compound & symmetry & case & method & remark & result \\
\hline
Nb8Mn12Be3Al & P2/m & (010) surface & r2SCAN meta-GGA & - & surface energy 2.19 J/m2 \\
V2Te3 & C2/m & - & r²SCAN+rVV10 & - & magnetic moment 0.00 μB/atom \\
Zn$_{2}$CoF$_{6}$ & P4$_{2}$/mnm & - & r²SCAN+U+rVV10 & the magnetic order is undecided & largest atomic moment 2.64 μB; magnetisation 0.00 T; lead of parallel spins over the best other order 0.0 meV per magnetic atom \\
Lu$_{4}$FeVO$_{10}$ & P1 & - & r²SCAN+U & - & largest atomic moment 3.82 μB; magnetisation 0.00 T; lead of parallel spins over the best other order -120.8 meV per magnetic atom \\
Bi2CoO4 & Fddd & - & r2SCAN meta-GGA & - & formation energy -1.11 eV/atom \\
TiVSiO$_{5}$ & C2/c & - & r²SCAN+U & - & largest atomic moment 2.04 μB; magnetisation 0.00 T; lead of parallel spins over the best other order -39 meV per magnetic atom \\
L10 FePt & P4/mmm & (101) surface & r2SCAN meta-GGA & - & work function 4.74 eV \\
Mo$_{2}$Si$_{2}$O$_{7}$ & P2$_{1}$/c & - & r²SCAN+U & - & density 4.66 g/cm³; energy above competing phases 15 meV/atom \\
(110) Sc$_{6}$Ni$_{8}$Ir$_{8}$Si$_{7}$ surface & Fm$\bar{3}$m & no spin & r2SCAN meta-GGA & - & surface energy 2.04 J/m2 \\
Cu$_{3}$GaO$_{3}$ & P1 & - & r2SCAN meta-GGA & - & volume 10.9 Å³/atom \\
Ba$_{3}$Mn$_{2}$As$_{2}$Te$_{2}$ & R$\bar{3}$m & - & HSE06 hybrid DFT & - & largest atomic moment 4.39 μB; magnetisation 0.00 T; lead of parallel spins over the best other order -140 meV per magnetic atom \\
GdZn$_{3}$O$_{4}$ & P3 & - & r2SCAN meta-GGA & - & formation energy -2.10 eV/atom \\